AlLa3Se6 [No. 36] by r2SCAN → B0 52 GPa
Pt2Ga3Al [Pn-3m] by r2SCAN → B0 138 GPa